DFT results

formula & case & method & remark & result \\
\hline
amorphous 1:4:1 indium-gallium-zinc oxide & O atom (bonded to 2 In and 1 Ga; 3.92 Å from the defect) at an O vacancy holding one H (charge +1; as H on metal; the missing O was bonded to 1 In and 2 Ga; nearest metals Ga at 1.7 Å, Ga at 1.9 Å, In at 2.2 Å, Ga at 3.4 Å and In at 3.4 Å) & HSE06 on r2SCAN geometries & such values missed their lab check; a learned potential made the glass & quadrupole coupling C_Q of ¹⁷O 4.79 MHz \\
Mo + Cs system (two neutral atoms in free space) & lowest electronic state found & scalar-relativistic r2SCAN & - & highest occupied orbital energy (1.4 Å apart) -4.30 eV; highest occupied orbital energy (1.5 Å apart) -3.58 eV; highest occupied orbital energy (1.6 Å apart) -3.09 eV; highest occupied orbital energy (1.8 Å apart) -2.96 eV; highest occupied orbital energy (2 Å apart) -2.73 eV; highest occupied orbital energy (2.2 Å apart) -3.14 eV \\
the gas-phase dissociative ionization e⁻ + Ru(C4H6)(CO) → Ru(C4H6) + CO⁺ + 2 e⁻ & ligand: butadiene & B2GP-PLYP-D3(BJ)//ωB97X-D3(BJ) & not checked against measurements & thermochemical threshold energy at 0 K 16.48 eV \\
Cl on S's site in free-standing monolayer WSSe (Janus 2H) & - & hybrid DFT (HSE06) & not checked against measurements & formation energy when neutral (from Cl2 gas and α-S) 1.79 eV \\